## Cu3TaTe2S2 (space group Cmm2)
HSEsol results
formation energy: -0.6 eV per atom

## TeSe5 (space group C2)
r2SCAN results
volume: 30 Å³ per atom

## CaLaAlO4 (space group I4mm)
HSE06 results
theoretical band gap: 4.5 eV

## PtSeO4 (space group C2/c)
r2SCAN results
magnetic moment: 0.0 μB per atom

## SrV2O6 (space group Pbcn)
strained cells' stresses (r2SCAN) results
longitudinal modulus, as AMSET was given it: 164 GPa

## MgSiO3 perovskite, (120) slab
r2SCAN results
ionization energy: 7.4 eV

## PtSiSb (space group Pbca), (100) surface
r2SCAN results
surface energy: 1.3 J/m²

## CaMnO3 (space group Pnma)
HSE06 results
free path beyond which half of the heat is carried at 300 K by the Boltzmann equation in HSE06: 35.3 nm
share of the heat-carrying phonons' scattering that is by four-phonon collisions at 300 K by the Boltzmann equation in HSE06: 6.6 %
share of the lattice thermal conductivity in HSE06 at 300 K that is left in grains of 50 nm: 61.6 %